DFT results

Formula & Symmetry & Method & Result \\
\hline
hexagonal W$_{4}$SiC$_{2}$P & P$\bar{6}$m2 & DFT (PBEsol) & elastic constant C33 405.5 GPa; elastic constant C44 102.5 GPa; Poisson's ratio (Hill average) 0.345; longitudinal speed of sound in a polycrystal 5.243 km/s; transverse speed of sound in a polycrystal 2.549 km/s; elastic Debye temperature 366.6 K \\
CoNiW2P4 & P-3m1 & DFT (PBEsol) & elastic constant C33 427.3 GPa; elastic constant C44 172.9 GPa; Poisson's ratio (Hill average) 0.259; longitudinal speed of sound in a polycrystal 6.464 km/s; transverse speed of sound in a polycrystal 3.686 km/s; elastic Debye temperature 518.5 K \\
hexagonal CaRh$_{3}$SiGe & P$\bar{6}$m2 & hybrid DFT (HSE06) & elastic constant C33 343.2 GPa; elastic constant C44 92.87 GPa; Poisson's ratio (Hill average) 0.264; longitudinal speed of sound in a polycrystal 6.089 km/s; transverse speed of sound in a polycrystal 3.446 km/s; elastic Debye temperature 448.3 K \\
Zr4Ge2CN & P-3m1 & DFT (PBEsol) & elastic constant C33 276.9 GPa; elastic constant C44 117.5 GPa; Poisson's ratio (Hill average) 0.260; longitudinal speed of sound in a polycrystal 6.381 km/s; transverse speed of sound in a polycrystal 3.634 km/s; elastic Debye temperature 479.2 K \\
Ca2PtCu3 & R-3m & DFT (PBEsol) & elastic constant C33 164.8 GPa; elastic constant C44 43.63 GPa; Drude plasma energy (mean over directions) 3.843 eV; Drude plasma energy (in the basal plane) 3.928 eV; Drude plasma energy (along c) 3.668 eV; resistivity times mean free path, ρλ (mean over directions) 16.56 10⁻¹⁶ Ω m² \\
hexagonal Zr$_{4}$CdSiC$_{2}$ & P$\bar{6}$m2 & DFT (PBEsol) & elastic constant C33 226.9 GPa; elastic constant C44 50.46 GPa; Poisson's ratio (Hill average) 0.291; longitudinal speed of sound in a polycrystal 5.790 km/s; transverse speed of sound in a polycrystal 3.144 km/s; elastic Debye temperature 407.6 K \\
WRu4Al3 & I4/mmm & DFT (PBEsol) & elastic constant C33 424.8 GPa; elastic constant C44 124.4 GPa; Poisson's ratio (Hill average) 0.279; longitudinal speed of sound in a polycrystal 6.444 km/s; transverse speed of sound in a polycrystal 3.570 km/s; elastic Debye temperature 496.7 K \\
trigonal TlMgAlCl$_{6}$ & P312 & vdW-DF2 & elastic constant C33 22.37 GPa; elastic constant C44 10.00 GPa; Poisson's ratio (Hill average) 0.315; longitudinal speed of sound in a polycrystal 3.453 km/s; transverse speed of sound in a polycrystal 1.793 km/s; elastic Debye temperature 195.9 K \\
InAl3P4 & I4/mmm & DFT (PBEsol) & elastic constant C33 184.4 GPa; elastic constant C44 28.88 GPa; Poisson's ratio (Hill average) 0.335; longitudinal speed of sound in a polycrystal 6.249 km/s; transverse speed of sound in a polycrystal 3.114 km/s; elastic Debye temperature 403.2 K \\
tetragonal TiMoCu & P4/nmm & DFT (PBEsol) & elastic constant C33 309.7 GPa; elastic constant C44 77.84 GPa; Drude plasma energy (mean over directions) 4.636 eV; Drude plasma energy (in the basal plane) 4.966 eV; Drude plasma energy (along c) 3.895 eV; resistivity times mean free path, ρλ (mean over directions) 11.16 10⁻¹⁶ Ω m² \\
hexagonal Ti$_{5}$Nb & P6/mmm & HISS & elastic constant C33 339.1 GPa; elastic constant C44 77.54 GPa; highest zone-centre vibration of the computed cell 341.2 cm⁻¹; Poisson's ratio (Hill average) 0.272; longitudinal speed of sound in a polycrystal 6.796 km/s; transverse speed of sound in a polycrystal 3.805 km/s \\
hexagonal Mg$_{3}$Sc$_{3}$Rh$_{2}$ & P$\bar{6}$2m & DFT (PBEsol) & elastic constant C33 128.0 GPa; elastic constant C44 31.15 GPa; Poisson's ratio (Hill average) 0.339; longitudinal speed of sound in a polycrystal 5.254 km/s; transverse speed of sound in a polycrystal 2.592 km/s; elastic Debye temperature 322.9 K \\
hexagonal BaCu$_{2}$Al & P6$_{3}$/mmc & DFT (PBEsol) & elastic constant C33 76.41 GPa; elastic constant C44 8.90 GPa; Poisson's ratio (Hill average) 0.332; longitudinal speed of sound in a polycrystal 3.873 km/s; transverse speed of sound in a polycrystal 1.942 km/s; elastic Debye temperature 230.7 K \\
trigonal Sc$_{6}$Sn$_{2}$C & P$\bar{3}$m1 & DFT (PBEsol) & elastic constant C33 146.2 GPa; elastic constant C44 43.96 GPa; Poisson's ratio (Hill average) 0.233; longitudinal speed of sound in a polycrystal 5.516 km/s; transverse speed of sound in a polycrystal 3.254 km/s; elastic Debye temperature 395.4 K \\
tetragonal W$_{5}$TiAl$_{2}$ & P$\bar{4}$m2 & DFT (PBEsol) & elastic constant C33 452.8 GPa; elastic constant C44 108.4 GPa; Poisson's ratio (Hill average) 0.271; longitudinal speed of sound in a polycrystal 5.460 km/s; transverse speed of sound in a polycrystal 3.061 km/s; elastic Debye temperature 409.4 K \\
tetragonal Zr$_{4}$AuGe & I422 & hybrid DFT (HSE06) & elastic constant C33 155.3 GPa; elastic constant C44 59.87 GPa; Poisson's ratio (Hill average) 0.390; longitudinal speed of sound in a polycrystal 4.397 km/s; transverse speed of sound in a polycrystal 1.868 km/s; elastic Debye temperature 229.4 K \\